{"formula": "monoclinic HfSn3O8", "sg": "P2, No. 3", "xc": "HSE06", "remark": "doubtful: it includes the strain energy of another functional's geometry", "mixing energy relative to SnO2 and HfO2 in the Pbcn structure [meV/atom]": 10.07}
{"formula": "HfSnO4", "sg": "Pnc2", "xc": "r2SCAN+D3(BJ)-ATM", "remark": "doubtful: it includes the strain energy of another functional's geometry", "mixing energy relative to SnO2 and HfO2 in the Pbcn structure [meV/atom]": 14.29}